Crystal & Case & Method & Remark & Result \\
\hline
bcc W Σ9 (114)[1-10] symmetrical tilt grain boundary containing Co & substituted for W, areal solute concentration 4.69 atoms/nm² & r2SCAN & - & closest Co-W approach 2.43 angstrom; cobalt solute charge by Bader partitioning -0.57 e; GB expansion along the plane normal, referenced to the clean GB -0.36 angstrom \\
amorphous mixed oxide of indium, gallium and zinc in the atomic proportions 1:4:1 & O atom (bonded to 1 In, 1 Ga and 1 Zn at 1.87 to 2.21 Å), defect-free, melt-quenched sample 1 & r2SCAN & such values missed their lab check; a learned potential made the glass & oxygen-17 quadrupolar coupling C_Q 4.65 MHz; EFG asymmetry parameter η 0.47 \\
amorphous InGaZnO4 (cooled at 270 K/ps) & Ga atom (bonded to 5 O; to 6 O without the defect; 2.25 Å from the defect) at interstitial H (charge -1; as a hydroxyl; nearest metals Ga at 2.2 Å, Ga at 2.3 Å, Ga at 2.6 Å, Zn at 2.7 Å and Ga at 2.8 Å) & r2SCAN & such values missed their lab check; a learned potential made the glass; metals trap two of the electrons, and in HSE06 such forms are almost never as stable as charge +1; includes a lasting rearrangement of the glass & quadrupole interaction constant C_Q of the ⁷¹Ga nucleus 17.2 MHz; EFG asymmetry parameter η 0.65 \\
O adatom on Ir(111) & - & r²SCAN+rVV10 & - & minimum adatom–Ir distance in the ground-state adsorption geometry 2.04 angstrom; height h at the preferred adsorption site, above the top atom of the clean surface 1.33 angstrom; Bader charge at the most stable site -0.81 e; abs(ms) of the adatom from Hirshfeld partitioning, lowest-energy adsorption site 0.00 μB; energy in the hcp hollow less that in the fcc hollow 0.176 eV \\
hydroxylated α-Al2O3(0001), with 5.1 terminal OH and 5.1 bridging OH per nm² & etch step *Al + *OH + HF(g) → *Al-F + H2O(g) (HF turning OH into H2O), 1.37 nm^2 surface supercell & r²SCAN+rVV10 & - & d_Al-F (new bond, product) 1.65 angstrom \\
dissociative ionization of gaseous GaH2(PH3) by electron impact to give GaH2 + PH3⁺ + 2 e⁻ & - & B2GP-PLYP-D3(BJ)//ωB97X-D3(BJ) & not checked against measurements & reaction threshold energy from thermochemistry at 0 K 10.18 eV \\
the gas-phase dissociation AlF3⁺ → AlF2⁺ + F & - & ωB97M-V//ωB97X-D3(BJ) & not checked against measurements; unsure, as CCSD(T) disagrees & 0 K dissociation energy 1.06 eV \\
hydroxylated (111) surface of bixbyite-type Y2O3 with a bridging OH coverage of 3.1 nm⁻² & Cl atom (in Cl3Hf; bonded to Hf, and to Y of the surface) of the adsorbed product of the step O-H* + HfCl4 → O-HfCl3* + HCl, surface coverage 0.52 nm⁻² & HSE06 ΔSCF on r²SCAN+rVV10 geometries & not checked against measurements; the product may have lower forms & Cl 2p3/2 core-level shift with respect to Hf-bound Cl in gaseous HfCl4 -3.33 eV \\
gas-phase reaction ZnPh2 → ZnPh + Ph & - & a collision-limit estimate on r²SCAN-D4//PBE0-D3(BJ) & not checked against measurements & upper-limit estimate of log10(k∞ / s⁻¹) at T = 200 °C -15.9; upper-limit estimate of log10(k∞ / s⁻¹) at T = 300 °C -9.6; upper-limit estimate of log10(k∞ / s⁻¹) at T = 400 °C -5.2 \\
substrate-free 1L 2H-WS2 with one Hf adatom & - & r²SCAN+rVV10 & the same atoms are lower as another defect; not checked against measurements & neutral formation energy referenced to hcp Hf 4.50 eV \\
amorphous mixed oxide of indium, gallium and zinc in the atomic proportions 5:1:6 & O atom (bonded to 3 In and 1 Zn; 2.61 Å from the defect) at an O vacancy holding one H (charge +1; as H on metal; the missing O was bonded to 2 In and 2 Zn; nearest metals Zn at 2.0 Å, In at 2.3 Å, Zn at 2.4 Å, In at 2.5 Å and Zn at 2.9 Å) & r2SCAN & such values missed their lab check; a learned potential made the glass; the sign means little, as η is near 1 & oxygen-17 quadrupolar coupling C_Q -1.48 MHz; EFG asymmetry parameter η 0.99 \\
P21/c Hf0.5Zr0.5O2 with 18.8% of the cations replaced by Ge & stress-free, Hf13Zr13Ge6O64 SQS supercell, one configuration & HSE06 & not checked against measurements; the monoclinic phase is strongly distorted & calculated VBM–CBM gap (counting any defect levels) 5.2 eV \\